When RbLiMoO4 (Cc) is calculated with DFT-HSE06, the calculated min. direct gap is 6.16 eV and the calculated band gap in the presence of spin-orbit coupling is 6.13 eV.

When Zn3BeTe4 (P-43m) is calculated with DFT-HSE06, the calculated min. direct gap is 2.81 eV.

When Ag3AsS4 (I-42m) is calculated with DFT-HSE06, the calculated min. direct gap is 1.52 eV.

When Ba3Fe2O6 (I4/mmm) is calculated with DFT-HSE06, the calculated min. direct gap is 3.17 eV.

When Zn3In2Te6 (R3) is calculated with r2SCAN+U, the calculated min. direct gap is 1.23 eV.

When Hg3SbBr2Cl (Pm) is calculated with DFT-HSE06, the calculated min. direct gap is 1.16 eV.

We ran PBE0 on CaHf4N6 (Cmcm) and found that its calculated min. direct gap is 2.29 eV, its calculated band gap in the presence of spin-orbit coupling is 2.29 eV, its crystal density is 9.99 g/cc and its decomposition energy ΔEd (compound minus competing phases) is -3 meV/atom.

We ran DFT-HSE06 on MgGe2O5 (Pbam) and found that its calculated min. direct gap is 4.86 eV, its calculated band gap in the presence of spin-orbit coupling is 4.86 eV, its crystal density is 5.15 g/cc and its decomposition energy ΔEd (compound minus competing phases) is 65 meV/atom.